DFT results

Formula  Space group  Case  Method  Remark  Substitution energy E_sub [eV]
Pt₈Y₃Ca  P3m1  copper substituting for platinum (CuPt) (site 2 of 4), 1 out of 24  r2SCAN  -  0.71
Pt₁₀Na₃Si₅  R32  gold substituting for platinum (AuPt) (site 1 of 3), 1 out of 20  r2SCAN  -  0.38
β-GaCo  -  aluminum substituting for cobalt (AlCo), 1 out of 16  N12  -  1.58
GaTaHfC  P3̄m1  indium substituting for gallium (InGa), 1 out of 8  r2SCAN  -  0.48
Mo2V2S5Te3  Cm  Se substituting for Te (site 3 of 3), 1 in 6  BEEF-vdW  doubtful: it includes the strain energy of another functional's geometry  -0.77
W₃TaN₄  Pmm2  antimony substituting for tungsten (SbW) (site 2 of 3), 1 out of 12  HSE06  -  3.19
AgTe3I  Pmna  As substituting for Te (3-fold site), 1 in 24  PBEsol  -  0.59
La7In  Fm-3m  Pb substituting for In, 1 in 4  optB88-vdW  doubtful: it includes the strain energy of another functional's geometry  -0.16